We ran RPBE//rev-vdW-DF2 on the reaction RuCp2(g) + CH3OH(g) → Ru(s) + 2 CpH(g) + HCHO(g) (remark: this method missed its lab check, putting depositions too far uphill) and found that its reaction energy from total electronic energies is 1.09 eV, its Gibbs free energy change at 200 °C for gaseous reactants and products each at 1 bar is 0.05 eV, its Gibbs free energy change at 300 °C for gaseous reactants and products each at 1 bar is -0.14 eV and its Gibbs free energy change at 400 °C for gaseous reactants and products each at 1 bar is -0.32 eV.
We ran r²SCAN+rVV10 on methoxo(methyl)bis(methylcyclopentadienyl)hafnium adsorbed on a full inhibitor layer of acetylacetone (enol) (bound by Hacac → C5H7O2* + ½ H2; 2.7 per nm²), less one molecule per cell, on bare (111) face of copper (supercell area of 1.48 nm²) and found that its nearest-neighbor distance from the molecule's C to surface Cu is 2.85 angstrom, its vertical distance of the precursor's Hf above the undisturbed layer's highest heavy atom is 1.5 angstrom and its net Bader charge of the adsorbed molecule is -0.02 e.